Au$_{2}$GaIn$_{2}$ (space group P2$_{1}$/m) was studied in DFT (r2SCAN), where its reflectivity (450 nm) equals 75 %, its reflectivity (550 nm) equals 71 %, its reflectivity (633 nm) equals 70 % and its reflectivity (650 nm) equals 71 %.

V5WRu4 (space group P4/mmm) was studied in DFT (r2SCAN), where its magnitude of m$_{s}$(Ru) with SOC equals 0.18 Bohr magnetons and its total spin magnetization with SOC equals 2.40 μB per formula unit.

Within hybrid DFT (HSE06), NaRb$_{3}$Se$_{6}$U$_{2}$ (space group C2/m) is found to have a computed energy band gap of 2.2 eV.

Within hybrid DFT (HSE06), K3Y3TiSe8 (space group R-3m) is found to have a computed energy band gap of 1.8 eV.

Within r2SCAN+SOC, As$_{2}$Ba$_{6}$I$_{3}$Rh (space group C2/m) is found to have a spin splitting ΔE$_{VB}$ of 0.00 meV, a k-linear spin-splitting coefficient of the valence band of 0.00 eV Å, a conduction-electron spin splitting of 0.00 meV and a spin-splitting strength α in the conduction band of 0.00 eV Å.

Ba$_{2}$Cu$_{2}$LaO$_{7}$Tl (space group Pmm2) was studied in hybrid DFT (HSE06), where its largest absolute integrated magnetization in any Cu atomic sphere equals 0.67 Bohr magnetons.

CsAgPuCl5 (space group C2/c) was studied in r2SCAN+rVV10 shifted to the HSE06 gap, where its photon energy hν at the 1 per micron onset of direct absorption equals 3.58 eV, its computed offset of the absorption onset above the band gap equals 0.13 eV, its photon energy hν at the 10 per micron onset of direct absorption equals 6.01 eV, its direct absorption coefficient at 589 nm equals 0.00 per μm and its maximum theoretical PV efficiency for a 0.5-micrometer-thick absorber (direct absorption only) equals 0.7 %.

Ag$_{2}$Cl$_{8}$PbRu (space group P$\bar{1}$) was studied in r2SCAN+rVV10, where its magnetic moment per atom equals 0.0 Bohr magnetons per atom.